First-principles data

* Y2InGe2 (Cmmm), (130) surface: r²SCAN surface energy γ 0.81 J/m^2